First-principles data

## Cr2Ca3Si3O12 garnet
r2SCAN+U results
maximum local magnetic moment: 2.46 μ_B
saturation magnetization: 0.00 T
lowest energy among non-FM spin configurations, referenced to FM: -1.1 meV per magnetic atom